{"compound": "nickel arsenic sulfide(100) slab", "space_group": "No. 29", "system": "8.4-Å-thick slab", "method": "PBEsol+DMFT", "largest lasting moment of a d shell in the paramagnet [μB]": 0.271, "largest instantaneous moment of a d shell [μB]": 1.066, "mass enhancement of the quasiparticles": 1.381}
{"compound": "LaMnGe", "space_group": "P4/nmm", "method": "PBEsol+DMFT", "largest lasting moment of a d shell in the paramagnet [μB]": 3.583, "largest instantaneous moment of a d shell [μB]": 3.727}
{"compound": "Fe8Zr2SiGe3", "space_group": "No. 38", "method": "PBEsol+DMFT", "largest lasting moment of a d shell in the paramagnet [μB]": 0.747, "largest instantaneous moment of a d shell [μB]": 1.905, "mass enhancement of the quasiparticles": 1.958}
{"compound": "magnesium orthovanadate", "space_group": "No. 166", "method": "PBEsol+DMFT", "largest lasting moment of a d shell in the paramagnet [μB]": 0.049, "largest instantaneous moment of a d shell [μB]": 1.470}
{"compound": "MoTiSi4", "space_group": "No. 12", "method": "PBEsol+DMFT", "largest lasting moment of a d shell in the paramagnet [μB]": 0.140, "largest instantaneous moment of a d shell [μB]": 1.712, "mass enhancement of the quasiparticles": 1.105}
{"compound": "Mn2IrCo3Ga2", "space_group": "P-4m2", "method": "PBEsol+DMFT", "largest lasting moment of a d shell in the paramagnet [μB]": 3.400, "largest instantaneous moment of a d shell [μB]": 3.593}
{"compound": "CoLaC", "space_group": "No. 14", "method": "PBEsol+DMFT", "largest lasting moment of a d shell in the paramagnet [μB]": 0.119, "largest instantaneous moment of a d shell [μB]": 1.455, "mass enhancement of the quasiparticles": 1.180}
{"compound": "Ga11Ti5", "space_group": "No. 99", "system": "point defect Cd_Ga (site 7 of 7), 9.09% Cd doping", "method": "PBEsol+DMFT", "largest lasting moment of a d shell in the paramagnet [μB]": 0.205, "largest instantaneous moment of a d shell [μB]": 1.661}